harmonic transition-state theory on optB88-vdW//rev-vdW-DF2 predicts that the decomposition of surface-bound BHBr2 to surface-bound BHBr and bromine adatom on Mo(111) (remark: the same calculation in rev-vdW-DF2 missed its lab check on barriers; a reactant or product has no intact minimum; further bonds break past the saddle) has a log10 of the forward rate constant in s⁻¹ at 200 °C of 12.2, a log10 of the forward rate constant in s⁻¹ at 300 °C of 12.3, a log10 of the forward rate constant in s⁻¹ at 400 °C of 12.4 and a log10 of the fraction of gas-phase collisions with the surface that lead to reaction at 300 °C of 0.0.